Calculated properties

| Formula | Symmetry | Functional | Average distance between Bi and its 4 nearest neighbours [Å] | Average distance between As and its 4 nearest neighbours [Å] |
|---|---|---|---|---|
| AsBa2Bi3Mg4 | Cm | DFT (PBEsol) | 2.936 | 2.772 |